Simulation summary

Cu4ICl3 (P-43m)
functional: SevenNet-0 (machine-learned potential)
compression modulus: 54 GPa